DFT results

When the reaction O-H* + MoCl5 → O-MoCl4* + HCl at a full inhibitor layer of bis(dimethylamino)dimethylsilane (bound by SiMe2(NMe2)2 + H* → SiC4H12N* + C2H7N; 1.7 per nm²), less one molecule per cell, on amorphous HfO2 with 6.7 OH per nm² (1.19 nm² cell) is calculated with r2SCAN+rVV10 (remark: an unconfirmed saddle; one patch of a glass that a learned potential made), the reacting H···Cl separation at the transition state is 1.49 Å, the reacting Mo···O separation at the transition state is 1.73 Å, the reacting O-H distance at the transition state, shortest of 3 is 0.97 Å, the TS O–H distance (reacting, longest of 3) is 2.80 Å and the reacting Mo···Cl separation at the transition state is 4.92 Å.

When the reaction HfCl4 → HfCl3* + Cl* (opening one of the surface's Si-O bonds) on dehydrated surface of amorphous SiO2 bearing strained, exposed Si centers and 1.4 free OH groups per square nanometer (1.45 nm² periodic slab, gas held at 10 Pa) is calculated with transition-state theory on HSE06-D3(BJ)//r2SCAN+rVV10 (remark: r2SCAN+rVV10 missed its lab check on sticking probabilities; a higher saddle may lie on the way; one patch of a glass that a learned potential made; the slab has a lower form), the Arrhenius activation energy referenced to the adsorbed state at 250 °C is 0.25 eV, the log10 of the surface reaction rate constant relative to the adsorbed state, k in s⁻¹, T = 250 °C is 10.4, the log10 of the rate constant of the reverse reaction in s⁻¹ at 250 °C is -8.0 and the decadic logarithm of the reaction probability per incident molecule at 250 °C is 0.0.

When the reaction [C6H5O]* + Ru(tmm)(CO)3 → [C6H5O]Ru(tmm)(CO)2* + CO (Ru(tmm)(CO)3 = tricarbonyl(trimethylenemethane)ruthenium) at a full inhibitor layer of phenol (bound by phenol → C6H5O* + ½ H2; 5.6 per nm²) on pristine (100) surface of TiN (1.78 nm² periodic slab, gas held at 10 Pa) is calculated with transition-state theory on rev-vdW-DF2//r2SCAN+rVV10 (remark: not checked against measurements; from a constrained structure, not a true saddle; other bonds change too; the final products' energy is unknown; with estimated vibrations), the log10 of the net turnover frequency in s⁻¹ at 150 °C, neglecting competing reactions is -138.5, the log10 of the net turnover frequency in s⁻¹ at 250 °C, neglecting competing reactions is -112.5 and the log10 of the net turnover frequency in s⁻¹ at 350 °C, neglecting competing reactions is -94.8.

We ran rev-vdW-DF2//r2SCAN+rVV10 on the reaction MoOCl4 → MoOCl3* + Cl* at a full inhibitor layer of butanethiol (bound by BuSH → C4H9S* + ½ H2; 6.1 per nm²), less one molecule per cell, on bare W(110) (1.48 nm² cell) (remark: not checked against measurements; from a constrained structure, not a true saddle; other bonds change too; the inhibitors move aside, over an unknown barrier; the reference layer relaxed to a lower form) and found that its saddle-point energy relative to the isolated reactants is -3.33 eV and its energy barrier with respect to the adsorbed state is 0.08 eV.

When the reaction Ru(EtCp)2 → C14H17Ru* + H* (by C-H scission; Ru(EtCp)2 = bis(ethylcyclopentadienyl)ruthenium) at a full inhibitor layer of butylsilane (bound by SiH3(nBu) → SiC4H11* + ½ H2; 6.1 per nm²), less one molecule per cell, on clean Cu(111) surface (in-plane cell area 1.48 nm²) is calculated with r2SCAN+rVV10 (remark: an unconfirmed saddle), the transition-state Bader charge of the reacting Cu atom is 0.18 e, the transition-state Bader charge of the reacting C atom is -0.18 e and the transition-state Bader charge of the reacting H atom is -0.14 e.

We ran r2SCAN+rVV10 on tricarbonyl(trimethylenemethane)ruthenium adsorbed on a full inhibitor layer of pinacolborane (bound by HBpin → BC6H12O2* + ½ H2; 2.5 per nm²), less one molecule per cell, on clean Ru(0001) surface (in-plane cell area 1.57 nm²) and found that its shortest distance from the molecule's C to the surface's Ru is 1.96 Å, its vertical distance of the precursor's Ru above the undisturbed layer's highest heavy atom is -3.0 Å and its net Bader charge on the adsorbed molecule is -1.32 e.